At the DFT-HSE06 level, tetragonal LaScPt2Zn [I-4m2, No. 119] (biaxial ε_∥ = -1.5%, (001) plane) shows a near-Fermi-level density of states (DOS, window half-width ≈ 0.2 eV) of 0.494 states/eV per atom, a strain energy per atom of 3.716 meV per atom and a mean in-plane normal stress in the tension-positive convention of -2.131 GPa.
According to DFT-r2SCAN, tetragonal NbCu3 [I4/mmm, No. 139] (using the NbAl3 cell parameters) has a near-Fermi-level density of states (DOS, window half-width ≈ 0.2 eV) of 0.986 states/eV per atom and an average Fermi velocity of 2.767 10⁵ m/s.
According to MS-PBEl, hexagonal ZrZnCu [P-6m2, No. 187] (using the ZrAuCu cell parameters) has a near-Fermi-level density of states (DOS, window half-width ≈ 0.2 eV) of 0.647 states/eV per atom and an average Fermi velocity of 4.323 10⁵ m/s.
According to DFT-PBEsol, cubic CaTiZnGa [F-43m, No. 216] has a near-Fermi-level density of states (DOS, window half-width ≈ 0.2 eV) of 0.866 states/eV per atom, an average Fermi velocity of 2.343 10⁵ m/s, a spin polarisation of the electronic states near the Fermi level of 25.92 %, a shear modulus (VRH average) of 29.53 GPa, a polycrystalline Young's modulus (Hill) of 77.52 GPa and a C11 of 86.82 GPa.
According to DFT-PBEsol, trigonal Zr2Nb2VN5 [P3m1, No. 156] (using the Ta2Nb2VN5 cell parameters) has a near-Fermi-level density of states (DOS, window half-width ≈ 0.2 eV) of 0.326 states/eV per atom.
According to r2SCAN+SOC, BaMg4Pb2Si [P4/mmm] has a near-Fermi-level density of states (DOS, window half-width ≈ 0.2 eV) of 0.271 states/eV per atom.
According to TASK, orthorhombic TiMoGe [Pmm2, No. 25] (using the TiNbGe cell parameters) has a near-Fermi-level density of states (DOS, window half-width ≈ 0.2 eV) of 0.480 states/eV per atom.
At the r2SCAN+SOC level, HfNb2TaN4 [P3m1] (on the lattice of HfNb2VN4) shows a near-Fermi-level density of states (DOS, window half-width ≈ 0.2 eV) of 0.184 states/eV per atom.
At the HSE06+D3(BJ) level, trigonal ReMoS3Te [P3m1, No. 156] shows a near-Fermi-level density of states (DOS, window half-width ≈ 0.2 eV) of 0.280 states/eV per atom, a shear modulus (VRH average) of 51.73 GPa, a polycrystalline Young's modulus (Hill) of 126.6 GPa, a C11 of 238.9 GPa, a C12 of 48.63 GPa and a C13 of 26.46 GPa.
According to DFT-HSE06, 1T-PdTe2 (-2% [11-20] uniaxial strain) has a near-Fermi-level density of states (DOS, window half-width ≈ 0.2 eV) of 0.379 states/eV per atom, an average Fermi velocity of 7.141 10⁵ m/s, a strain energy per atom of 2.949 meV per atom and a uniaxial stress (tension positive) of -1.845 GPa.
At the optB88-vdW+SOC level, trigonal NbWSe2Te2 [P3m1, No. 156] shows a near-Fermi-level density of states (DOS, window half-width ≈ 0.2 eV) of 0.571 states/eV per atom.
At the DFT-r2SCAN level, hexagonal Hf4GeC2S [P-6m2, No. 187] shows a near-Fermi-level density of states (DOS, window half-width ≈ 0.2 eV) of 0.335 states/eV per atom.
At the DFT-HSE06 level, HfIr2 [Cmmm] shows a near-Fermi-level density of states (DOS, window half-width ≈ 0.2 eV) of 0.442 states/eV per atom.
According to r2SCAN+rVV10, monoclinic SnMoS4 [Cm, No. 8] (biaxial ε_∥ = +1.5%, (100) plane) has a near-Fermi-level density of states (DOS, window half-width ≈ 0.2 eV) of 0.270 states/eV per atom, a strain energy per atom of 4.130 meV per atom and a mean in-plane normal stress in the tension-positive convention of 2.222 GPa.
According to r2SCAN+rVV10, tetragonal Mg3Au2Ag [P4/mmm, No. 123] has a near-Fermi-level density of states (DOS, window half-width ≈ 0.2 eV) of 0.270 states/eV per atom.
At the DFT (LDA) level, orthorhombic TaMo5 [Cmmm, No. 65] (at p = 10 GPa) shows a near-Fermi-level density of states (DOS, window half-width ≈ 0.2 eV) of 0.506 states/eV per atom.
At the DFT-r2SCAN level, orthorhombic ordered Ge0.5Si2.5C [Amm2, No. 38] shows a near-Fermi-level density of states (DOS, window half-width ≈ 0.2 eV) of 0.068 states/eV per atom.
At the DFT-HSE06 level, rhombohedral ordered Sn0.875Si0.125 [R3m, No. 160] shows a near-Fermi-level density of states (DOS, window half-width ≈ 0.2 eV) of 0.034 states/eV per atom.
At the DFT-PBEsol level, monoclinic Sn3Se4 [C2/m, No. 12] shows a near-Fermi-level density of states (DOS, window half-width ≈ 0.2 eV) of 0.387 states/eV per atom, a shear modulus (VRH average) of 13.76 GPa, a polycrystalline Young's modulus (Hill) of 37.30 GPa, a Hill-averaged Poisson ratio of 0.356, a longitudinal wave speed c_L in a polycrystal of 3.243 km s⁻¹ and a polycrystalline shear wave velocity of 1.534 km s⁻¹.
According to DFT-PBEsol, Rb2NbF4 [I4/mmm] (on the lattice of Cs2NbF4) has a near-Fermi-level density of states (DOS, window half-width ≈ 0.2 eV) of 0.852 states/eV per atom.
At the DFT-r2SCAN level, cubic NiCu4Sn [F-43m, No. 216] shows a near-Fermi-level density of states (DOS, window half-width ≈ 0.2 eV) of 0.570 states/eV per atom.
At the DFT (LDA) level, orthorhombic CSi2 [Imm2, No. 44] shows a near-Fermi-level density of states (DOS, window half-width ≈ 0.2 eV) of 0.129 states/eV per atom.
According to DFT-PBEsol, ScPtNiCu [Pmmm] has a near-Fermi-level density of states (DOS, window half-width ≈ 0.2 eV) of 0.239 states/eV per atom, an average Fermi velocity of 3.706 10⁵ m/s, a shear modulus (VRH average) of 72.76 GPa, a polycrystalline Young's modulus (Hill) of 191.5 GPa, a direction-averaged ω_p of 2.980 eV and an orientationally averaged ρλ figure of merit of 28.45 10⁻¹⁶ Ω m².
At the DFT (LDA) level, rhombohedral SrPdZnGa [R3m, No. 160] shows a near-Fermi-level density of states (DOS, window half-width ≈ 0.2 eV) of 0.499 states/eV per atom and an average Fermi velocity of 5.121 10⁵ m/s.
At the rVV10 level, trigonal LiMn3S4F2 [P-3m1, No. 164] (+2% [11-20] uniaxial strain) shows a near-Fermi-level density of states (DOS, window half-width ≈ 0.2 eV) of 0.382 states/eV per atom, a spin polarisation of the electronic states near the Fermi level of 64.07 %, a highest spin moment of any atom of 3.981 Bohr magnetons, a strain energy per atom of 1.436 meV per atom and a uniaxial stress (tension positive) of 1.481 GPa.
According to N12-SX, cubic SrYIr4 [F-43m, No. 216] (using the CaYIr4 cell parameters) has a near-Fermi-level density of states (DOS, window half-width ≈ 0.2 eV) of 0.623 states/eV per atom.
According to DFT-r2SCAN, HgSnAsSb [I212121] (on the lattice of CdSnAsSb) has a near-Fermi-level density of states (DOS, window half-width ≈ 0.2 eV) of 0.049 states/eV per atom.
According to DFT-HSE06, tetragonal MgCuIn [I4mm, No. 107] has a near-Fermi-level density of states (DOS, window half-width ≈ 0.2 eV) of 0.202 states/eV per atom.
At the DFT (LDA) level, hexagonal ScZn3 [P63/mmc, No. 194] shows a near-Fermi-level density of states (DOS, window half-width ≈ 0.2 eV) of 0.506 states/eV per atom.
At the r2SCAN+rVV10 level, trigonal PdAuCuSn2 [P3m1, No. 156] shows a near-Fermi-level density of states (DOS, window half-width ≈ 0.2 eV) of 0.269 states/eV per atom.
At the DFT-HSE06 level, TaRh [P4/mmm] (on the lattice of TaPt) shows a near-Fermi-level density of states (DOS, window half-width ≈ 0.2 eV) of 0.604 states/eV per atom and an average Fermi velocity of 8.629 10⁵ m/s.
At the optB88-vdW level, tetragonal Ru3CuSi2 [P4/mmm, No. 123] shows a near-Fermi-level density of states (DOS, window half-width ≈ 0.2 eV) of 0.785 states/eV per atom.